## WSeTe, 2D sheet, biaxial strain ε∥ = +4.5%
DFT-r2SCAN results
remark: doubtful
ionisation energy: 4.69 eV

## BiSb3Se2Te4, 2D sheet, +0.8% in-plane uniaxial strain perpendicular to the shortest lattice vector
DFT-PBEsol results
ionisation energy: 5.04 eV

## Mg2IBr3, sheet
DFT-r2SCAN results
remark: doubtful
ionisation energy: 7.03 eV

## MnBi2Te4, 2D sheet, biaxial strain ε∥ = +2%
DFT-PBE results
ionisation energy: 4.96 eV

## B2PN, 2D sheet, biaxial strain ε∥ = -3%
WC results
ionisation energy: 4.44 eV

## GeYSbTe4, 2D sheet
DFT-PBEsol results
remark: doubtful
ionisation energy: 3.78 eV

## GeBiSbTe4, 2D sheet, biaxial strain ε∥ = +2%
DFT-PBE results
remark: doubtful
ionisation energy: 4.77 eV

## Sc2Sb2S3Te2Se, 2D sheet
AM05 results
remark: doubtful
ionisation energy: 4.60 eV

## PbBi2Te4, 2D sheet
PBEsol+SOC results
ionisation energy: 5.29 eV

## AsSbSTe2, 2D sheet, biaxial strain ε∥ = +1.5%
LAK results
remark: doubtful
ionisation energy: 6.15 eV

## SnGeSb4Te8, sheet, +2% uniaxial strain along a shortest lattice vector, other dimensions held
HSE03 results
ionisation energy: 5.05 eV

## MoS2, 2D sheet, +1.6% in-plane uniaxial strain perpendicular to the shortest lattice vector
DFT-HSE06 results
ionisation energy: 6.36 eV

## BiTeI, 2D sheet
DFT-PBE results
remark: doubtful
ionisation energy: 5.66 eV

## AlS, 2D sheet
LAK results
ionisation energy: 5.64 eV

## ScFeCl6, 2D sheet, biaxial strain ε∥ = -1%
DFT-PBE results
ionisation energy: 7.30 eV

## Sn3PbS2Se2, 2D sheet, biaxial strain ε∥ = -0.75%
DFT-PBEsol results
remark: doubtful
ionisation energy: 4.37 eV